Computed values

Within GGA-PBE, the (10-10) surface of HfZrC2 [R-3m] (5.7 Å film) is found to have a surface energy of 3.7 J/m2.
zinc-blende beryllium sulphide(110) surface [F-43m, No. 216] (20.7 Å thick film) was studied in GGA-PBE, where its surface energy equals 0.6 J/m2.
NiAs-type vanadium phosphide(10-10) surface (10.7 Å thick film) was studied in GGA-PBE (remark: doubtful: it includes the strain energy of another functional's geometry), where its surface energy equals 1.6 J/m2.
Within rev-vdW-DF2, MnP-type rhodium germanide(001) surface (9.7 Å thick film) (remark: doubtful: it includes the strain energy of another functional's geometry) is found to have a surface energy of 1.8 J/m2.